When LiCuZnGa (F-43m) is calculated with the RPA on formation and cohesion (on PBEsol's orbitals), the ACFDT-RPA formation energy is -0.23 eV atom⁻¹ and the cohesive energy E_coh from ACFDT-RPA is 2.33 eV atom⁻¹.

When Li13Cu2N5 (P6/mmm) is calculated with the RPA on formation and cohesion (on PBEsol's orbitals), the ACFDT-RPA formation energy is -0.39 eV atom⁻¹ and the cohesive energy E_coh from ACFDT-RPA is 2.87 eV atom⁻¹.